Ruddlesden-Popper-type Sr₃Ti₂O₇ with calcium substituting for 4 of the strontium atoms in 2 formula units, lowest arrangement found, stress-free, space group Cmc21, the ideal Ruddlesden-Popper cell's axes a ≤ b, single domain at 0 K and fixed strain by DFT (PBEsol) (remark: the same calculation in r2SCAN+rVV10 missed its lab check; the cell is polar, so this may be a frozen ferroelectric's response) → lowest principal static dielectric constant 29.0, middle eigenvalue of the static dielectric tensor 70.4, maximum static dielectric eigenvalue ε_max 93.2
(Y, F) co-substituted perovskite BaTiO₃ (1 Y on Ti sites and 1 F on O sites per 8 formula units), lowest arrangement found, stress-free, space group P1, pseudocubic axes a ≤ b ≤ c, single domain at 0 K and fixed strain by DFT-LDA (remark: the same calculation in r2SCAN+rVV10 missed its lab check; the cell is polar, so this may be a frozen ferroelectric's response) → lowest principal static dielectric constant 33.6, middle eigenvalue of the static dielectric tensor 38.7, maximum static dielectric eigenvalue ε_max 49.3
Mg-substituted rutile TiO₂ (8-f.u. supercell, 1 Mg_Ti, 1 oxygen vacancy), lowest arrangement found, (110) film clamped to the lattice of IrO2, space group P1, the ideal rutile cell's axes a ≤ b, single domain at 0 K and fixed strain by DFT-LDA (remark: the same calculation in r2SCAN+rVV10 missed its lab check; functionals disagree on whether it's polar; for one orientation of the dopants; the cell is polar, so this may be a frozen ferroelectric's response; undoped rutile TiO2 comes out much too soft) → lowest principal static dielectric constant 50.3, middle eigenvalue of the static dielectric tensor 63.3, maximum static dielectric eigenvalue ε_max 97.2
Sc-substituted rutile TiO₂ (12-f.u. supercell, 2 Sc_Ti, 1 oxygen vacancy), lowest arrangement found, stress-free, space group Pm, the ideal rutile cell's axes a ≤ b, single domain at 0 K and fixed strain by DFT-LDA (remark: the same calculation in r2SCAN+rVV10 missed its lab check; the rutile cell can't hold a distortion that may lower it; the cell is polar, so this may be a frozen ferroelectric's response; undoped rutile TiO2 comes out much too soft) → lowest principal static dielectric constant 56.7, middle eigenvalue of the static dielectric tensor 67.4, maximum static dielectric eigenvalue ε_max 104
TiO₂/SiO₂ superlattice (rutile phase, (110) stacking), 3 and 1 cation planes in turn, stress-free, space group Pmmm, the ideal rutile cell's axes a ≤ b, single domain at 0 K and fixed strain by DFT-LDA (remark: the same calculation in r2SCAN+rVV10 missed its lab check; functionals give different space groups; undoped rutile TiO2 comes out much too soft) → lowest principal static dielectric constant 42.0, middle eigenvalue of the static dielectric tensor 148, maximum static dielectric eigenvalue ε_max 283
perovskite GdScO3, (001) film at -1% biaxial strain, space group P21/m, pseudocubic axes a ≤ b, single domain at 0 K and fixed strain by DFT-LDA (remark: not checked against measurements) → lowest principal static dielectric constant 20.4, middle eigenvalue of the static dielectric tensor 25.4, maximum static dielectric eigenvalue ε_max 25.4
Sr₂TiO₄ in the Ruddlesden-Popper structure, (001) film at +2% biaxial strain, space group I4/mmm, the ideal Ruddlesden-Popper cell's axes a ≤ b, single domain at 0 K and fixed strain by DFT-LDA (remark: the same calculation in r2SCAN+rVV10 missed its lab check; functionals disagree on whether it's polar) → lowest principal static dielectric constant 16.9, middle eigenvalue of the static dielectric tensor 710, maximum static dielectric eigenvalue ε_max 710
anatase-type TiO₂ containing 1 oxygen vacancy and 2 Ti-site Nd for every 8 formula units, lowest arrangement found, stress-free, space group P1, the ideal anatase cell's axes a ≤ b, single domain at 0 K and fixed strain by r²SCAN+rVV10 with PBEsol's Born charges and ε∞ (remark: this method missed its lab check; the anatase cell is probably only metastable; the anatase cell is partly reconstructed) → lowest principal static dielectric constant 14.1, middle eigenvalue of the static dielectric tensor 17.5, maximum static dielectric eigenvalue ε_max 23.7